DFT results

According to HSE06 ΔSCF on r2SCAN+rVV10 geometries, an Al atom (bonded to H and 2 C, and to O of the surface) of intact adsorbed AlHMe2 on amorphous Al2O3 with 7.2 OH per nm² (coverage 0.90 per nm²) (remark: its lab check passed, but had no case like this; one small patch, and a learned potential made the glass; the surface is metastable, as it has a lower form; its calibration, in a metal, may not carry over; a bond of the surface opens) has an Al 2p3/2 core-level binding energy (CLBE, from the surface's pre-adsorption vacuum level, aligned to one measured peak) of 77.62 eV.
At the r2SCAN ΔSCF on r2SCAN+rVV10 geometries level, a surface Al atom (bonded to 6 Ni and 4 Al, and to F of the adsorbate; 0.1 Å above the adsorbate-free surface's top heavy atom; one of 2 alike) beside reacted XeF2 (split into Xe (with no bond to the surface) and 2 × F (on Al)) on bare NiAl(110) (coverage 1.08 per nm²) (remark: its lab check passed, but had no case like this; its calibration, in a metal, may not carry over; other products may be lower) shows an Al 2p3/2 core-level binding energy (CLBE, Fermi-level reference, aligned to one measured peak) of 72.94 eV.
According to PBEsol ΔSCF on r2SCAN+rVV10 geometries, a surface Al atom (bonded to 6 Ru and 3 Al, and to O of the adsorbate; 0.1 Å above the adsorbate-free surface's top heavy atom) beside reacted Si(OEt)4 (split into C6H15O3Si (on Al and Ru) and C2H5O (on Al and Ru)) on clean (110)-oriented RuAl surface (areal coverage of 1.00 per square nanometer) (remark: its lab check passed, but had no case like this; its calibration, in a metal, may not carry over; other products may be lower) has an Al 2p3/2 core-level binding energy (CLBE, Fermi-level reference, aligned to one measured peak) of 72.21 eV.
At the r2SCAN ΔSCF on r2SCAN+rVV10 geometries level, a surface Al atom (bonded to 3 N, and to S of the adsorbate; level with the adsorbate-free surface's top heavy atom; Al-N 1.80 to 1.92 Å, Al-adsorbate S 2.54 Å) beside reacted EtSH (split into C2H5S (on Al) and H (on N)) on bare AlN(10-10) (coverage 1.08 per nm²) (remark: its lab check passed, but had no case like this; its calibration, in a metal, may not carry over; other products may be lower) shows an Al 2p3/2 core-level binding energy (CLBE, from the surface's pre-adsorption vacuum level, aligned to one measured peak) of 77.98 eV.